DFT results

We ran PBEsol on ZnBi2O6 (space group Pnnm, orthorhombic) (remark: doubtful: the gap is so narrow that the bands may be inverted) and found that its directional harmonic mean hole mass ⟨1/mh*⟩⁻¹ is 3.286 m_0.
We ran HSE06 on CuSnBi (space group I4mm, tetragonal) and found that its calculated bandgap is 0.00 eV.
When Sn7Si4C3 (space group R3m, rhombohedral) is calculated with r2SCAN, the formation energy is 0.54 eV/atom.
We ran PBEsol on Sr2MgSe3 (space group P-3m1) and found that its mean atomic volume is 26.4 Å³ per atom.
We ran GFN1-xTB (tight binding) on In6GaN7 (space group R3) (-1.2% uniaxial strain along [1-100]) and found that its mean atomic volume is 16.5 Å³ per atom.
When Ti2FeNi9 (space group P4/mmm, tetragonal) is calculated with LDA, the density of electronic states g(E) within roughly 0.4 eV on either side of the Fermi level is 0.644 states/eV per atom, the near-EF spin polarization is -22.31 % and the maximum local spin moment is 2.875 μ_B.
We ran SevenNet-0 (machine-learned potential) on TbPdC2 (space group Amm2) and found that its mean atomic volume is 13.9 Å³ per atom.
We ran r²SCAN+rVV10 on Sc4ZrFe5 (space group P4/mmm) (at 2 GPa) (remark: doubtful: the cell's symmetry or starting geometry may have kept it from a lower structure) and found that its density of electronic states g(E) within roughly 0.2 eV on either side of the Fermi level is 1.238 states/eV per atom.